Simulation summary

pristine Cu(111) after an uptake of 4.6 H atoms nm⁻², recoil ejection of Cu from the surface, outward normal recoil of Cu (9 Cu-Cu, 2 Cu-H surface bonds, depth 0.91 Å below the top atom), cell area 0.66 nm², 0 K by r2SCAN molecular dynamics (remark: this method missed its lab check on differences between elements' cohesive energies; it passes close to another atom) -> minimum recoil kinetic energy needed to escape the surface 5.33 eV, minimum recoil energy for ejection over the removal energy at frozen geometry 1.07